DFT results

HCHO(ads) on clean Ir(111), coverage 0.98 per nm², reacted: split into CHO (on Ir) and H (on Ir), 1 C-H bond opened by vdW-DF2 (remark: the same calculation in r2SCAN+rVV10 missed its lab check; other products may be lower) => adsorption energy of the reacted state relative to the gas-phase molecule (negative if exothermic) -0.89 eV
SiF4 on monoclinic HfO2(001) after fluorination to 7.6 bridging F per square nanometre, coverage 0.95 per nm², reacted: split into SiF3 (on Hf and O) and F (on Hf), 1 Si-F bond opened by rev-vdW-DF2//r²SCAN+rVV10 (remark: not checked against measurements; one of several forms of this termination; the surface is metastable, as it has a lower form; other products may be lower) => adsorption energy of the reacted state relative to the gas-phase molecule (negative if exothermic) -1.21 eV
3-hexyne adsorbed on α-cristobalite SiO2(101) with 2.4 OSiMe3 and 2.4 OH per nm², coverage 0.61 per nm², reacted: C7H13 (with CH3 from the surface, on Si) by RPBE-D3//r²SCAN+rVV10 (remark: not checked against measurements; one of several forms of this termination; other products may be lower) => adsorption energy of the reacted state relative to the gas-phase molecule (negative if exothermic) -1.43 eV
SiH2(NEt2)2 adsorbed on hydroxylated anatase TiO2(001), with 4.7 terminal OH per nm², coverage 0.39 per nm², reacted: its Si on 1 O, rearranged, and in the adsorbate 1 Si-H bond opened and 1 N-H bond formed, and in the surface 1 O-H bond opened and 1 O-H bond formed by RPBE-D3//r²SCAN+rVV10 (remark: not checked against measurements; electrons probably enter the slab's conduction band, so it's sensitive to the cell and method; the real surface's reconstruction is left out; other products may be lower) => adsorption energy of the reacted state relative to the gas-phase molecule (negative if exothermic) -1.79 eV
GaMe3 adsorbed on Si(100)-(2×1), with one H on each dimer atom, coverage 0.85 per nm², reacted: split into GaC2H6 (on Si) and CH3 (on Si), 1 Ga-C bond opened by r²SCAN+rVV10 (remark: not checked against measurements; other products may be lower) => adsorption energy of the reacted state relative to the gas-phase molecule (negative if exothermic) -0.64 eV
SiCl4/a-InGaZnO4 with 6.9 surface OH groups per nm², coverage 0.86 per nm², reacted: split into SiCl3 (on O) and Cl (on Ga), 1 Si-Cl bond opened by ωB97M-V//r²SCAN+rVV10 (remark: not checked against measurements; one small patch, and a learned potential made the glass; the surface is metastable, as it has a lower form; other products may be lower) => adsorption energy of the reacted state relative to the gas-phase molecule (negative if exothermic) -2.59 eV
B2H6(ads) on clean Co(0001), coverage 1.19 per nm², reacted: split into B2H5 (on Co) and H (on Co), 2 B-H bonds opened by RPBE (remark: the same calculation in r2SCAN+rVV10 missed its lab check) => adsorption energy of the reacted state relative to the gas-phase molecule (negative if exothermic) -1.32 eV
WCl6 adsorbed on bare Mo(110), coverage 0.89 per nm², reacted: split into WCl2 (on Mo) and 4 × Cl (on Mo), 4 W-Cl bonds opened by r²SCAN+rVV10 (remark: this method missed its lab check; other products may be lower) => adsorption energy of the reacted state relative to the gas-phase molecule (negative if exothermic) -10.02 eV
WOCl4/α-Al2O3(0001) (clean surface), coverage 0.73 per nm², reacted: split into WOCl2 (on Al and O) and 2 × Cl (on Al), 2 W-Cl bonds opened by r²SCAN+rVV10 (remark: not checked against measurements; other products may be lower) => adsorption energy of the reacted state relative to the gas-phase molecule (negative if exothermic) -3.21 eV
AlCl3 adsorbed at the fluorinated (10-10) face of wurtzite ZnO, 11.9 F per square nanometre, coverage 0.75 per nm², reacted: split into AlCl2 (on F and O) and Cl (on Zn), 1 Al-Cl bond opened by r²SCAN+rVV10 (remark: not checked against measurements; counts from the monomer, though the vapour can be largely dimers; the surface is metastable, as it has a lower form; other products may be lower) => adsorption energy of the reacted state relative to the gas-phase molecule (negative if exothermic) -3.04 eV
tricarbonyl(2,3-dimethylbutadiene)ruthenium adsorbed on bare W(110), coverage 0.88 per nm², reacted: split into RuC8H10O2 (on W) and CO (on W), 1 Ru-C bond opened by r²SCAN+rVV10 (remark: this method missed its lab check; other products may be lower) => adsorption energy of the reacted state relative to the gas-phase molecule (negative if exothermic) -6.02 eV
SiMe2Cl2 adsorbed on bare TiN(100), coverage 0.86 per nm², reacted: split into SiC2H6Cl (on Ti) and Cl (on Ti), 1 Si-Cl bond opened by vdW-DF2 (remark: the same calculation in r2SCAN+rVV10 missed its lab check; other products may be lower) => adsorption energy of the reacted state relative to the gas-phase molecule (negative if exothermic) -1.59 eV
H2S(ads) on clean Ru(0001), coverage 0.99 per nm², reacted: split into S (on Ru) and 2 × H (on Ru), 2 S-H bonds opened by vdW-DF2 (remark: the same calculation in r2SCAN+rVV10 missed its lab check; other products may be lower) => adsorption energy of the reacted state relative to the gas-phase molecule (negative if exothermic) -2.72 eV
SF4 on clean Ge(100)-p(2×2) with buckled dimers, coverage 0.78 per nm², reacted: split into SF2 (on Ge) and 2 × F (on Ge), 2 S-F bonds opened by rev-vdW-DF2//r²SCAN+rVV10 (remark: the same calculation in r2SCAN+rVV10 missed its lab check; other products may be lower) => adsorption energy of the reacted state relative to the gas-phase molecule (negative if exothermic) -2.78 eV
O2 adsorbed on bare Si0.5Ge0.5(100), with buckled dimers (p(2×2)), coverage 0.82 per nm², reacted: split into O (on Si) and O (on Ge and Si), 1 O-O bond opened by rev-vdW-DF2//r²SCAN+rVV10 (remark: the same calculation in r2SCAN+rVV10 missed its lab check; one random arrangement of the alloy; other products may be lower) => adsorption energy of the reacted state relative to the gas-phase molecule (negative if exothermic) -7.02 eV
H2S adsorbed on bare AlN(10-10), coverage 1.08 per nm², reacted: split into SH (on Al) and H (on N), 1 S-H bond opened by r²SCAN+rVV10 (remark: not checked against measurements) => adsorption energy of the reacted state relative to the gas-phase molecule (negative if exothermic) -2.91 eV
PH3/C54-TiSi2(001), clean surface, coverage 0.64 per nm², reacted: split into PH2 (on Si and Ti) and H (on Si and Ti), 1 P-H bond opened by optB88-vdW (remark: not checked against measurements; the thin slab distorts; the surface is metastable, as it has a lower form; other products may be lower) => adsorption energy of the reacted state relative to the gas-phase molecule (negative if exothermic) -1.37 eV
SiH4 precursor or reactant on an unpassivated monoclinic ZrO2(001) surface, coverage 0.93 per nm², reacted: split into SiH3 (on O and Zr) and H (on Zr), 1 Si-H bond opened by ωB97M-V//r²SCAN+rVV10 (remark: not checked against measurements; the surface is metastable, as it has a lower form; other products may be lower) => adsorption energy of the reacted state relative to the gas-phase molecule (negative if exothermic) -1.95 eV